First-principles data

At the r²SCAN level, Ca2Mg2Cu [R-3m] shows an E_f of -0.04 eV/atom.
At the GGA-PBEsol level, Mg4Sn3(001) [Immm] (11.3 Å thin film) shows a D(E) averaged from about 0.2 eV below to about 0.2 eV above EF of 0.406 states/eV per atom.
According to HSE, MgCdHg3S5(11-20) [R3m] (8.3 Å thin film) has a calculated E_gap of 2.11 eV.
According to PET-OMat-S (machine-learned potential), Y2Ag2Sn [P4/mbm] has an E_f of -0.46 eV/atom.